Crystal & System & Theory & Remark & Stable charge with the Fermi level at the VBM of 4H-SiC [e] & Stable charge with the Fermi level at the CBM of 4H-SiC [e] \\
\hline
O dangling bond (backed by one Si) with added F near the interface of SiO2 on the polar faces of 4H-SiC & 3.3 Å deep in amorphous SiO2 measured from interface 1, SiO2 on the (0001) Si face of 4H-SiC & DFT-r2SCAN & one site in one model; shallow levels aren't counted; a lower structure may be missing; the passivant doesn't stay bonded at the defect; the defect moves or rebonds away from this site; a charge that is stable in HSE06 wasn't tried in r2SCAN; its depth differs with its charge & -1 & -2 \\